GaAl₂N₃ in P3m1, No. 156
functional: LAK
electron effective mass: 0.32 m_0

GeSi₂N₄ in Cc, No. 9, -2% uniaxial strain along [001]
functional: PBEsol
electron effective mass: 0.52 m_0

GeBi₃SbS₇ in P3m1, No. 156
functional: optB88-vdW
electron effective mass: 0.24 m_0

Ga₃Al₃P₂As₄ in P3m1, No. 156, +1.12% shear strain between [1-100] and [0001]
functional: optB88-vdW
electron effective mass: 0.10 m_0

Al₄P₂AsSb in Cm, No. 8
functional: PBEsol
remark: doubtful
electron effective mass: 0.32 m_0

InB₅Al₂N₈ in I4̄m2, No. 119
functional: PBEsol
electron effective mass: 0.48 m_0

TiCl₄ in P2/c, No. 13, on the lattice of HfCl4
functional: optB88-vdW
remark: doubtful
electron effective mass: 5.09 m_0

3R-MoS2 in R3m, +0.75% shear strain between [0001] and [11-20]
functional: LDA
remark: doubtful: the result may have an error that comes from the set-up or the analysis
electron effective mass: 0.58 m_0
expt.: MoS2 (P63/mmc): electron mass = 0.85 m_e (approximate, electron-doped surface layer, density of order 1e13 cm-2, ARPES)

TiSiO₄ in Cmmm, No. 65
functional: PBE
electron effective mass: 0.82 m_0

HfGeO₄ in C2/m, No. 12
functional: PBEsol
electron effective mass: 0.48 m_0

w-BN in P6₃mc, No. 186, -1.2% uniaxial strain along [1-100]
functional: GLLB-SC
electron effective mass: 0.43 m_0

Na4Au2SbAs in Amm2, +1.5% biaxial strain in the (100) plane, other dimensions held
functional: PBEsol
remark: doubtful
electron effective mass: 0.13 m_0